Calculations on AgCdCaBa (space group Amm2) with WC yield a calculated E_gap of 0.00 eV.
Calculations on HfMgN2 (space group R-3m) with DFT-HSE06 yield a calculated E_gap of 2.20 eV.
With optB86b-vdW, we obtain for NiO2F2 (space group P-1) (-2.4% uniaxial strain along [010]) a calculated E_gap of 0.79 eV.
Calculations on V2ZrS4Se2 (space group P-3m1) (-2.25% (0001) biaxial strain, out-of-plane dimension fixed) with HISS yield a calculated E_gap of 0.00 eV.